Calculated properties

ScHf2Ni9 [R-3m] was studied in r²SCAN, where its Hf NQCC (absolute value) equals 464 MHz and its highest Hf NQR frequency equals 99.4 MHz.
Within r²SCAN, GaHf₂N [R3m] is found to have a N NQCC (absolute value) of 0.117 MHz and a highest N NQR frequency of 0.088 MHz.
Within r²SCAN, calcium niobium oxynitride (CaNbO₂N) [P2₁/c] is found to have a N NQCC (absolute value) of 1.74 MHz and a highest N NQR frequency of 1.46 MHz.
monazite-type strontium chromate was studied in r²SCAN, where its Cr NQCC (absolute value) equals 5.68 MHz and its highest Cr NQR frequency equals 3.23 MHz.
O₇Pr₂Sc₂Sr [I4/mmm] was studied in r²SCAN, where its Sc NQCC (absolute value) equals 17.5 MHz and its highest Sc NQR frequency equals 3.74 MHz.
Within r²SCAN, AlLaNiPd [R3m] is found to have a Ni NQCC (absolute value) of 15.1 MHz, a highest Ni NQR frequency of 7.56 MHz, an EFG tensor eigenvalue Vzz for Pd of 11.8 ×10²¹ V/m², a Pd-site field-gradient asymmetry parameter of 0.00, a Pd NQCC (absolute value) of 188 MHz and a highest Pd NQR frequency of 56.3 MHz.
P₃Pt₇Sr₂Zn [I4̄m2] was studied in r²SCAN, where its Zn NQCC (absolute value) equals 0.381 MHz and its highest Zn NQR frequency equals 0.114 MHz.
Within r²SCAN, AlN₂V₄Zn [P6̄m2] is found to have an Al NQCC (absolute value) of 13.0 MHz, a highest Al NQR frequency of 3.89 MHz, an EFG tensor eigenvalue Vzz for N of 0.31 ×10²¹ V/m², a N-site field-gradient asymmetry parameter of 0.49, a N NQCC (absolute value) of 0.155 MHz and a highest N NQR frequency of 0.135 MHz.